DFT results

| crystal | symmetry | case | theory | remark | isotropic ²⁹Si hyperfine coupling a [MHz] | axial ²⁹Si hyperfine coupling b (A∥ = a + 2b) [MHz] |
|---|---|---|---|---|---|---|
| diamond cubic Si | Fd-3m | pair made of Au at a substitutional site and N at a substitutional site, charge -1, spin 1/2, about Cs symmetry, nucleus: Si with 4 Si at 2.36 to 2.37 Å, 5.9 Å from the atom with the most spin, mean of 2 alike | r²SCAN on HSE06 geometries | the isotropic part lacks core polarization | -35.8 | -4.11 |